Computed values

[Stillinger-Weber (force field)] Cd2ZnHgSe4 (Pc): G_VRH = 27.56 GPa, VRH-averaged elastic modulus E = 71.15 GPa, ω_max(Γ) of the simulation cell = 305.6 cm-1, enthalpy of mixing ΔH_mix from the Pmn21 end members CdHgSe2 and CdZnSe2 = 4.171 meV per atom
[SevenNet-0 (machine-learned potential)] MnCo2Ni (Pmm2) (remark: without LO-TO splitting): ω_max(Γ) = 260 cm-1
[PET-OMAD-S (machine-learned potential)] TaGeSi (P3212), (0001) surface, 4.4 Å film: surface formation energy = 1.9 J m-2
[PBE] Pb2Ge6S3Se5, isolated sheet: directionally averaged hole effective mass (harmonic mean) = 0.305 m0
[PBE+D3] Ga2AlAs3 (Imm2) (remark: doubtful: it includes the strain energy of another functional's geometry): formation energy = -0.4 eV/atom
[PBEsol] NbSiC2 (P3m1), (11-20)-oriented surface, 6.4 Å thick film (remark: doubtful: it includes the strain energy of another functional's geometry): surface formation energy = 2.1 J m-2
[rev-vdW-DF2] zirconium nitride, (10-10)-oriented slab, ca. 8 Å thick, outermost zirconium exchanged for niobium: N(E) within ~0.2 eV of EF = 0.407 states/eV per atom
[LDA] Li4SiGeO6 (Cm): formation energy = -2.5 eV/atom